Computed values

When BaTaSbO6 (P312) is calculated with PBEsol, the volume per atom is 16 Å³ per atom.
We ran PBE on Na2TaNbS6 (#146) and found that its volume per atom is 22 Å³ per atom.